{"formula": "Y3PdAg2 intermetallic", "sg": "P4/mmm, tetragonal", "case": "(110) facet, 7.5 Å thick film", "xc": "DFT-PBEsol", "E_surf [J/m²]": 1.13}
{"formula": "V5Al2 intermetallic", "sg": "C2/m, monoclinic", "case": "(100) facet, 4.6 Å thick film", "xc": "DFT-PBEsol", "E_surf [J/m²]": 2.49}
{"formula": "rutile-type WO2", "case": "(101) facet, 7.1 Å thick film", "xc": "hybrid DFT (HSE06)", "remark": "doubtful: it includes the strain energy of another functional's geometry", "E_surf [J/m²]": 1.51}
{"formula": "WRhPt intermetallic", "sg": "Imm2, orthorhombic", "case": "(100) facet, 4.1 Å thick film", "xc": "r2SCAN+SOC", "remark": "doubtful: it includes the strain energy of another functional's geometry", "E_surf [J/m²]": 2.77}
{"formula": "Ti4MoNi", "sg": "P4/mmm", "case": "(110) surface, 8.7 Å film", "xc": "WC", "remark": "doubtful: it includes the strain energy of another functional's geometry", "E_surf [J/m²]": 2.15}
{"formula": "Pt2Ni2Cu5Al", "sg": "C2", "case": "(100) surface, 8.4 Å film", "xc": "DFT (r2SCAN)", "E_surf [J/m²]": 1.64}
{"formula": "CoPtNi2", "sg": "I-4m2", "case": "(100) surface, 9.0 Å film", "xc": "MACE-MPA-0 (machine-learned potential)", "E_surf [J/m²]": 2.26}
{"formula": "Y2Pt intermetallic", "sg": "Pnma, orthorhombic", "case": "(001) facet, 4.4 Å thick film", "xc": "hybrid DFT (HSE06)", "remark": "doubtful: it includes the strain energy of another functional's geometry", "E_surf [J/m²]": 0.77}
{"formula": "Al2SiS", "sg": "I-42d, tetragonal", "case": "(110) facet, 7.8 Å thick film", "xc": "r2SCAN+D4", "E_surf [J/m²]": 0.92}
{"formula": "In3Se", "sg": "R-3m", "case": "(11-20) surface, 5.9 Å film", "xc": "PET-MAD-S 1.6 (machine-learned potential)", "E_surf [J/m²]": 0.33}
{"formula": "VNi intermetallic", "sg": "P4/mmm, tetragonal", "case": "(110) facet, 10.6 Å thick film", "xc": "WC", "remark": "doubtful: it includes the strain energy of another functional's geometry", "E_surf [J/m²]": 2.94}
{"formula": "hafnium niobium molybdenum carbide (Hf2NbMoC4)", "sg": "R3m, rhombohedral", "case": "(11-20) facet, 6.4 Å thick film", "xc": "DFT-PBEsol", "E_surf [J/m²]": 3.32}